Computed values

At the r²SCAN level, Ba2SmTaO6 (I4/m) shows a static dielectric constant of 38.3. When Ba2SmTaO6 (phase not stated) is measured, the static permittivity is 38 (ceramic, microwave frequency).